Calculated properties

WC predicts that Ga2AlPAs2 (P3m1) has a mean atomic volume of 21.9 Å3/atom.
PET-MAD-S 1.6 (machine-learned potential) gives wurtzite AlN (P63mc) (+1% biaxial strain in the (0001) plane) a strain energy per atom of 2.803 meV/atom and an average in-plane stress (tensile positive) of 4.234 GPa.
LDA predicts that RhPt (R-3m) (+1.2% shear strain between [1-100] and [11-20]) has an electronic DOS in a window of about ±0.2 eV centered on the Fermi energy of 1.676 states/eV per atom and an average v_F of 4.365 10⁵ m/s.
vdW-DF2 predicts that ordered CdSe0.5Te0.5 (R3m) (-1.5% biaxial strain in the (0001) plane) has a mean atomic volume of 35.7 Å3/atom.
Stillinger-Weber (force field) gives Cd5S2SeTe2 (I-4m2) (remark: without LO-TO splitting) a maximum zone-center phonon frequency (no LO-TO splitting) of 363 cm⁻¹.
RPBE gives MoN2V (P-6m2) a mean atomic volume of 9.5 Å3/atom.
r2SCAN+D3(BJ) gives CdHgS4Zn2 (P3m1) (at 2 GPa) a hole effective mass (harmonic mean over directions) of 0.407 m_0.
PBEsol predicts that O9ReW2 (Cmmm) has a ρ of 6.460 g/cm^3, an average nearest-neighbor distance ⟨d_NN⟩ of 1.892 Å, an a-axis lattice constant of 7.413 Å, a cell parameter along the b axis of 12.76 Å, a cell length c of 3.793 Å and a Re-site bond length averaged over the 6 nearest neighbours of 1.886 Å.
r2SCAN predicts that CuNb3 (Pm-3m) has a mean atomic volume of 16.5 Å3/atom.
PET-MAD-S 1.6 (machine-learned potential) predicts that orthorhombic B4Fe (-0.8% biaxial strain in the (100) plane) has a strain energy per atom of 1.691 meV/atom and an average in-plane stress (tensile positive) of -4.914 GPa.
PBEsol predicts that C2SiTa (P63mc) (+5.4% shear strain between [1-100] and [11-20]) has an average nearest-neighbor distance ⟨d_NN⟩ of 1.942 Å, a shortest C nearest-neighbour distance of 1.901 Å and a first-shell C bond distance (max.) of 2.153 Å.
r2SCAN predicts that InSe (I4/mcm) (-1% uniaxial strain along [001]) has an a-axis lattice constant of 8.172 Å, a cell length c of 6.754 Å, a ρ of 5.707 g/cm^3, an average nearest-neighbor distance ⟨d_NN⟩ of 2.807 Å, a shortest In nearest-neighbour distance of 2.617 Å and a first-shell In bond distance (max.) of 3.463 Å. In experiments on unstrained InSe (phase not stated), the density is 5.55 g/cm³.
PET-OMAD-S (machine-learned potential) predicts that ScPdSb (F-43m) (on the lattice of ScNiSb) has a Hill-averaged shear modulus G_H of 59.24 GPa, an E_VRH of 160.6 GPa, a single-crystal elastic constant C11 of 251.2 GPa, a single-crystal elastic constant C12 of 152.4 GPa, a single-crystal elastic constant C44 of 66.87 GPa and a ν_VRH of 0.356.
LDA predicts that HfTi2SiO8 (Pm) (remark: doubtful: the differences between the cells may be largely numerical noise or rounding) has a hole effective mass (harmonic mean over directions) of 1.788 m_0.
HSE06@PBE predicts that Al3B2GaP6 (Cm) (-4.5% biaxial strain in the (100) plane) has a calculated bandgap of 1.15 eV.
PBE predicts that ordered Ta0.5Nb0.5Ru (P4/mmm) (+3% biaxial strain in the (100) plane, other dimensions held) has an electronic DOS in a window of about ±0.2 eV centered on the Fermi energy of 0.877 states/eV per atom.
PBE+U predicts that FeLiNi2O4 (P-421m) has a net magnetic moment μ of 0.00 μB/atom.
r2SCAN gives CdHg3Te6Zn2 (P3m1) a mean atomic volume of 33.2 Å3/atom.
HSE06@PBE gives LiNbO3 (P4mm) a calculated bandgap of 3.83 eV. Measurements on LiNbO3 (R3c) find an optical gap of 3.8 eV (optical absorption).
PBE gives Cl3K2Na (I4/mmm) (-3% biaxial strain in the (001) plane) an a-axis lattice constant of 4.250 Å, a cell length c of 18.53 Å, a ρ of 2.059 g/cm^3, an average nearest-neighbor distance ⟨d_NN⟩ of 2.973 Å, a shortest Na nearest-neighbour distance of 2.938 Å and a first-shell Na bond distance (max.) of 3.005 Å.
PBE gives BiCuS2 (R3m) (on the lattice of CuBiSe2) an average nearest-neighbor distance ⟨d_NN⟩ of 2.578 Å and an average distance from the S site to its first coordination shell of 2.686 Å.
PET-OMat-S (machine-learned potential) predicts that N3Ti2Zr (I4/mmm) has a compression modulus of 252 GPa.
PBE+U predicts that O6Si2Ti (C222) (P2 order with 33% unlike pairs) has a mean atomic volume of 16.0 Å3/atom.
PW91 gives a nanosheet of FeS (on the lattice of FeSe) (remark: doubtful) an electronic DOS in a window of about ±0.2 eV centered on the Fermi energy of 0.485 states/eV per atom.
GW (G0W0 from PBE) gives cubic BaO3Ti (started as Pm-3m) a calculated bandgap of 3.06 eV. Experimentally, it has a band gap of 3.41 eV (thermal gap from high-temperature equilibrium conductivity (above 600 C), conductivity minimum vs PO2).
PBE predicts that CdNb2S7Zn (C2) has a ΔE_f of -0.68 eV atom⁻¹.
PBE gives MnNi4In (P63mc) an a-axis lattice constant of 4.800 Å and a cell length c of 7.772 Å.
PBEsol predicts that Cd2MgTe3 (I-4m2) has a ρ of 5.153 g/cm^3, an average nearest-neighbor distance ⟨d_NN⟩ of 2.799 Å, an a-axis lattice constant of 4.588 Å, a cell length c of 19.35 Å and a Mg-site bond length averaged over the 4 nearest neighbours of 2.786 Å.
PET-OMAD-S+D3(BJ) (machine-learned potential) gives CaCdF4 (P4/mmm) (+1.6% biaxial strain in the (100) plane) (remark: without LO-TO splitting) a maximum zone-center phonon frequency (no LO-TO splitting) of 382 cm⁻¹.
LDA predicts that Co4GePt (P-6m2) has an electronic DOS in a window of about ±0.2 eV centered on the Fermi energy of 1.308 states/eV per atom, a spin polarization around the Fermi energy of -48.80 % and a maximum spin magnetic moment on a single atom of 1.465 μ_B.
MACE-MPA-0 (machine-learned potential) predicts that Li7Mg (P-6m2) has a compression modulus of 17 GPa.
r2SCAN predicts that ordered In0.75Ga0.25P (I-43m) has an electronic DOS in a window of about ±0.2 eV centered on the Fermi energy of 0.295 states/eV per atom.